Simulation summary

Formula; Space group; Functional; Result
TiVGe; I4/mmm; SevenNet-0 (machine-learned potential); bulk elastic modulus 136 GPa
CaSbO2Cl; P2_1/m; GGA-PBEsol; computed band gap Eg 3.26 eV
BiZn3Ca3Sb2H3; R3; DFT-LDA; heat of formation -0.61 eV/atom
PdPtSr4; C2/m; GGA-PBEsol; Debye temperature from elastic wave velocities 123.9 K